First-principles data

CuHg2ScSe4 in I-4
functional: PBEsol
formation energy: -0.6 eV per atom

Ti₅Nb in Cmmm
functional: PET-OMat-S (machine-learned potential)
formation energy: 0.1 eV per atom

W2Ru2CN in Imm2
functional: HSE06
remark: doubtful: it includes the strain energy of another functional's geometry
formation energy: 0.2 eV per atom

SrAg₂AlGe in Imm2
functional: optB88-vdW
remark: doubtful: it includes the strain energy of another functional's geometry
formation energy: -0.3 eV per atom

Mo2Al in I4/mmm
functional: TPSS
formation energy: -0.1 eV per atom

BeZn3S4 in P3m1
functional: PET-OMAD-S+D3(BJ) (machine-learned potential)
formation energy: -0.9 eV per atom

KNaPH in P3m1
functional: PBEsol
formation energy: -0.3 eV per atom

ScGe₂GaSe₅ in P3m1
functional: r2SCAN
remark: doubtful: it includes the strain energy of another functional's geometry
formation energy: -0.7 eV per atom

MgSn₂P₂ in Cmc2₁
functional: PBEsol
formation energy: -0.2 eV per atom

Rb₂K₂SeS in Pmn2₁
functional: r2SCAN+D3(BJ)-ATM
formation energy: -1.3 eV per atom

Nb₄GeSiN₂ in P6̄m2
functional: PBEsol
formation energy: -0.8 eV per atom

Mg₂AlNbO₆ in R3
functional: MACE-MPA-0 (machine-learned potential)
formation energy: -2.9 eV per atom

LaLu₃Te₄F₄ in Imm2
functional: SevenNet-0 (machine-learned potential)
formation energy: -2.5 eV per atom

K₂MnCl₅Br in I4mm
functional: PBEsol
formation energy: -1.4 eV per atom

Ta2C in P-31m
functional: HSE06
formation energy: -0.7 eV per atom
measured: Ta2C (P-3m1): formation enthalpy -47.2 kcal/mol (298 K)

RbScC2S4O2 in P-1
functional: LDA
remark: doubtful: it includes the strain energy of another functional's geometry
formation energy: -1.1 eV per atom

Cs4AuBr3 in Cmmm
functional: optB86b-vdW
remark: doubtful: it includes the strain energy of another functional's geometry
formation energy: -1.6 eV per atom

Hf2ZrTiSe8 in C2/m
functional: BEEF-vdW
remark: doubtful: it includes the strain energy of another functional's geometry
formation energy: -1.3 eV per atom

Pt₄CuAgGa₂ in Cmmm
functional: rev-vdW-DF2
formation energy: -0.4 eV per atom

Ti₂GeO in R3̄m
functional: SevenNet-0 (machine-learned potential)
formation energy: -1.4 eV per atom

Cu3PTe4 in P-43m
functional: HSE06
formation energy: -0.1 eV per atom

Zr₂Pt₂S₂Te₅Se in Cm
functional: LDA
remark: doubtful: it includes the strain energy of another functional's geometry
formation energy: -0.7 eV per atom

Pb7SnS8 in Fm-3m
functional: HSE06
formation energy: -0.5 eV per atom

In5P3As2 in C2
functional: LDA
formation energy: -0.2 eV per atom